{"formula": "KAgF6", "sg": "R-3m, rhombohedral", "xc": "r²SCAN", "volume [Å³/atom]": 15}
{"formula": "AgSrSeF", "sg": "P4/nmm, tetragonal", "xc": "r²SCAN", "density [g/cm³]": 6.04, "energy above competing phases [meV/atom]": -30, "cohesive energy [eV/atom]": 4.28}
{"formula": "SrMn2Bi2", "sg": "P-3m1, trigonal", "xc": "r²SCAN", "volume [Å³/atom]": 30}
{"formula": "Y2Ti2O5S2", "sg": "I4/mmm, tetragonal", "xc": "r²SCAN", "formation energy [eV/atom]": -3.2}